- K₃LiNp₂Te₆ in C2/m: r2SCAN+rVV10 shifted to the HSE06 gap calculated onset–gap separation (E_onset − E_gap) 0.06 eV, direct-transition absorption onset at α = 10 × 10⁴ cm⁻¹ 2.07 eV, direct absorption coefficient at 589 nm 11 per μm, η_max of an ideal 0.5 μm thick solar cell (direct transitions only) 27.6 %